## IrRhZnAl (space group P$\bar{4}$3m, no. 215)
PBEsol+DMFT results
largest lasting magnetic moment of any d shell in the paramagnetic regime: 0.043 μ_B
maximum instantaneous local moment of a d shell: 1.104 μ_B
quasiparticle mass enhancement 1/Z: 1.045

## Ir$_{2}$CuO$_{6}$(100) surface (space group P4$_{2}$/mnm, no. 136), 8.9 Å film
DFT (r2SCAN) results
surface formation energy: 1.72 J/m²

## L12 PdCu$_{3}$ (space group Pm$\bar{3}$m, no. 221)
HSEsol results
N(E) within ~0.4 eV of E$_{F}$: 0.245 states/eV per atom

## Pd$_{3}$Cd (space group P6$_{3}$/mmc, no. 194)
hybrid DFT (HSE06) results
volume: 16.0 A^3/atom

## ScRuGa$_{3}$ (space group Pm$\bar{3}$m, no. 221), Zn$_{\mathrm{Ga}}$ defect (14-fold site), 1 in 18
hybrid DFT (HSE06) results
N(E) within ~0.4 eV of E$_{F}$: 0.282 states/eV per atom

## TiSe$_{2}$S (space group P2$_{1}$/m, no. 11)
DFT (r2SCAN) results
remark: doubtful: it includes the strain energy of another functional's geometry
alloy formation enthalpy from the P21/m parent compounds TiS$_{3}$ and TiSe$_{3}$: 7.931 meV/atom

## RbAgO2 (space group Cmcm), (100) surface, 7.0 Å film
hybrid DFT (HSE06) results
EA: 2.81 eV

## AgIn$_{2}$ (space group Fm$\bar{3}$m, no. 225)
optB88-vdW results
remark: doubtful
N(E) within ~0.4 eV of E$_{F}$: 0.359 states/eV per atom

## Ni$_{2}$In$_{3}$ (space group P$\bar{3}$m1, no. 164), Ta$_{\mathrm{Ni}}$ defect, 1 in 12
DFT (LDA) results
remark: doubtful: it includes the strain energy of another functional's geometry
substitution energy E$_{sub}$: 2.39 eV

## Ca$_{4}$N$_{2}$ClI (space group R$\bar{3}$m, no. 166), C$_{\mathrm{N}}$ defect, 1 in 8
MACE-MPA-0 (machine-learned potential) results
substitution energy E$_{sub}$: 3.45 eV

## CdHg$_{2}$S$_{3}$ (space group Imm2, no. 44)
hybrid DFT (HSE06) results
volume: 25.8 A^3/atom

## RuNi5 (space group Pmmn), (001) surface, 10.0 Å film
hybrid DFT (HSE06) results
work function: 4.04 eV